First-principles data

At the DFT-HSE06 level, InCu₂Bi [Pm, #6] (at 8 GPa) shows a computed band gap of 0.0 eV.
At the HISS level, TaRh₂Zn [P4/mmm, #123] shows a computed band gap of 0.0 eV.
Experiment gives unstrained Mo (Im-3m) a band gap of 0 eV (a metal, no gap). According to AM05, bcc Mo (+3% uniaxial strain along [001]) has a computed band gap of 0.0 eV.
At the PBEsol+DMFT level, LiRh₂Mg [Fm3̄m, #225] shows a computed band gap of 0.0 eV.
At the r2SCANh level, MgZn₂Cl₆ [C2/m, #12] shows a computed band gap of 5.9 eV.
At the RS-DDH level, CaB₂SiO₆ [R3̄, #148] (+2% biaxial strain in the (11-20) plane, other dimensions held) shows a computed band gap of 9.3 eV.
At the vdW-DF3-opt2 level, Pd₂Cu₂InSn [I4mm, #107] (+1.6% biaxial strain in the (110) plane) shows a computed band gap of 0.0 eV.
At the PBE0 level, Sc₃In₂Al₂N₇ [R3̄m, #166] (-1% biaxial strain in the (0001) plane) shows a computed band gap of 2.4 eV.
According to DFT-HSE06, Ga₅N₄As [I4̄m2, #119] has a computed band gap of 0.0 eV.
Experimentally, Ga0.75Al0.25As (alloy, F-43m) has a band gap of 1.81 eV (film, 300 K, direct, reflectivity). According to evGW@r2SCAN, ordered Ga₀.₇₅Al₀.₂₅As [Amm2, #38] has a computed band gap of 1.9 eV.
According to evGW@r2SCAN, delafossite CuInO2 [R-3m] (+0.5% uniaxial strain along [0001]) has a computed band gap of 2.1 eV.
At the DFT-HSE06 level, YZrIr₂Al [I4̄m2, #119] (-1.2% uniaxial strain along [001]) shows a computed band gap of 0.0 eV.